Simulation summary

We ran DFT-r2SCAN on CrFe2Pt4 intermetallic (space group C2/m, no. 12) and found that its magnetic moment is 0.61 Bohr magnetons per atom.
We ran vdW-DF-cx on PtTeO3 (space group P2_1/m, no. 11) and found that its heat of formation is -0.70 eV per atom.
We ran DFT-r2SCAN on LiAlGe2P4 (space group I-4) and found that its magnetic moment is 0.00 Bohr magnetons per atom.
When the (100) facet of ordered In0.5Al0.5Cl2 (space group P2_12_12_1, no. 19) is calculated with DFT-r2SCAN, the valence band maximum below the vacuum level is 6.83 eV.
We ran DFT-r2SCAN on the (100) facet of PdRb2Si5S12 (space group P4/n, no. 85) and found that its valence band maximum below the vacuum level is 4.90 eV.
When GeNb2Mo2S8 (space group Cmce, no. 64) is calculated with r²SCAN+rVV10, the crystallographic density D_x is 4.72 g/cm^3, the energy above the convex hull of competing phases is 22 meV per atom and the cohesive energy E_c is 5.19 eV per atom.
When Ti4GeBi2 (space group I4/mcm, no. 140) is calculated with DFT-r2SCAN, the crystallographic density D_x is 8.11 g/cm^3, the energy above the convex hull of competing phases is 17 meV per atom, the cohesive energy E_c is 4.30 eV per atom and the DOS at E_F is 0.56 per eV per atom.
We ran r²SCAN+rVV10 on Mg2Sb3I (space group C2/c) and found that its crystallographic density D_x is 4.52 g/cm^3, its energy above the convex hull of competing phases is 57 meV per atom and its cohesive energy E_c is 2.70 eV per atom.
When the (10-10) facet of Ca3SbN (space group P6_3/mmc, no. 194) is calculated with DFT-r2SCAN, the surface energy σ is 1.02 J/m2.
We ran DFT-r2SCAN on gamma-copper(I) iodide (space group F-43m, no. 216) and found that its shear modulus G is 16 GPa and its modulus of elasticity in tension is 42 GPa.
When KAgSe (potassium silver selenide) (space group P6_3/mmc, no. 194) is calculated with DFT-HSE06, the calculated bandgap is 1.13 eV.
We ran DFT-r2SCAN on Ta8WN9 (tantalum tungsten nitride) (space group R3m, no. 160) and found that its magnetic moment is 0.00 Bohr magnetons per atom.